## F2 adsorbed on Ru(0001) precovered with 1 ML H in fcc hollows, coverage 0.99 per nm², reacted: split into HF (with H from the surface, unbound) and F (on Ru), 1 F-F bond opened
RPBE results
shortest bond from adsorbate F to surface H: 0.94 angstrom